DFT results

formula & symmetry & system & theory & remark & result \\
\hline
barium tin phosphide Ba3SnP3 & P21/c & neutral barium vacancy defect (VBa), Wyckoff 4e, x = 0.23, y = 0.57, z = 0.2, barium-rich growth conditions & r²SCAN+rVV10 & - & unrelaxed formation energy 4.54 eV; change of net moment 0.0 μB \\
ordered InAs0.875P0.125 & F-43m & (100) face, outermost layer a half-occupied layer of In, subsurface As3P, from the bulk band edges & HSE06 & - & electron affinity 4.4 eV \\
BaCaMgAsP & Cmc21 & As vacancy, in the growth that favours it most & r²SCAN+rVV10 with HSE06 band edges & further charges may be stable & formation energy with Fermi level at valence band top (charge +2) -0.48 eV; formation energy with Fermi level at valence band top (charge +1) 0.01 eV; formation energy with Fermi level at valence band top (charge 0) 1.30 eV \\
chalcopyrite silver aluminum disulfide & - & chromium incorporated on the aluminum sublattice (CrAl) & r²SCAN with HSE06 band edges & - & transition level above valence band (+1/0) 1.05 eV; transition level below conduction band (+1/0) 2.11 eV; transition level above valence band (0/-1) 2.08 eV; transition level below conduction band (0/-1) 1.07 eV \\
wurtz-stannite Li2CdSiS4 & - & antisite lithium on the silicon sublattice (LiSi) & r²SCAN with HSE06 band edges & - & transition level above valence band (-2/-3) 2.80 eV; transition level below conduction band (-2/-3) 1.06 eV \\
barium strontium bismuth oxide BaSr3Bi2O & I4mm & (107) face, outermost layer Bi, subsurface Sr (out of SrO) and Sr, from the bulk band edges & r²SCAN+rVV10 & - & ionization energy 4.0 eV \\
V2O5 (vanadia) & C2/m & fluorine incorporated on the oxygen sublattice (F_O), 4i site at (0.15, 0, 0.48) & r²SCAN+rVV10 with HSE06 band edges & further charges may be stable & emission width at 300 K (hole capture at charge 0) 0.43 eV \\
LaTi0.5Sc0.5O3 & Pnma & configurationally random alloy & r²SCAN+U & - & mean sizes of spin moments in atomic spheres (Ti) 0.66 μB \\
copper titanium oxide Cu2Ti3O8 & C2/m & (110) face, outermost layer O, subsurface O and Cu & r²SCAN & - & outer atoms move out from slab middle (O) 0.11 Å \\
Ca-Ni-Ga compound Ca3Ni4Ga4 & I-43m & neutral calcium vacancy defect (VCa), μ_Ca at the Ca-rich limit & r²SCAN & - & formation energy 2.2 eV \\
Fe-Mo-Al compound Fe2MoAl & Fm-3m & (111) face, outermost layer a half-occupied layer of Al, subsurface Fe & r²SCAN & - & work function 4.2 eV \\
SrSiO3 & Pm-3m & Sr vacancy & r²SCAN with HSE06 band edges & - & zero phonon line (electron capture at charge -1) 3.89 eV; relaxation energy (electron capture at charge -1) 1.14 eV; mean phonon energy (electron capture at charge -1) 75 meV; lower bound on the Huang Rhys factor (electron capture at charge -1) 15.2; classical barrier to nonradiative capture (electron capture at charge -1) 1.66 eV; emission peak if radiative (electron capture at charge -1) 2.75 eV \\
scandium cobalt carbide ScCo3C & Pm-3m & (100) face, outermost layer Co2C, subsurface ScCo & r²SCAN & - & work function 4.8 eV \\
strontium phosphide SrP2 & P21/c & - & r²SCAN & - & nearest neighbours (P–P) 2.20 Å; nearest neighbours (Sr–P) 3.05 Å \\
SrBi2O6 & P-31m & Er on Sr's site, in equilibrium with the phases into which the crystal would decompose & r²SCAN with HSE06 band edges & further charges may be stable & formation energy with Fermi level at valence band top (charge +1) -1.14 eV \\
bulk 2H-tungsten(IV) selenide & - & C_i diffusion, charge state 0 & HSE06 & this method missed its lab check & migration barrier (within the (0 0 1) plane) 1.83 eV \\